Computed values

According to hybrid DFT (HSE06), the C–Ge complex (C_i–Ge_Si) in diamond cubic silicon [Fd-3m, No. 227] (charge -1, spin 1/2, about Cs symmetry, nucleus: Si with 4 Si at 2.37 to 2.44 Å, 3.37 Å from the atom with the most spin) has a net spin within the atom's Voronoi cell of 0.039 electrons, a site-projected net spin of s character (PAW sphere) of 0.006 electrons, a p-projected spin magnetization within the atom's PAW sphere of -0.003 electrons and a Nd↑ − Nd↓ in the atom's PAW sphere of 0.005 electrons. At the hybrid DFT (HSE06) level, an Os substitutional on Si (Os_Si) in α-quartz silica [P3221, No. 154] (charge +1, spin 1/2, about C2 symmetry, nucleus: Os with 4 O at 1.80 to 1.83 Å, part of the defect and with the most spin) shows a net spin within the atom's Voronoi cell of 0.634 electrons, a site-projected net spin of s character (PAW sphere) of 0.023 electrons, a p-projected spin magnetization within the atom's PAW sphere of 0.003 electrons, a Nd↑ − Nd↓ in the atom's PAW sphere of 0.656 electrons and a f-electron spin density integrated over the atomic PAW sphere of -0.007 electrons.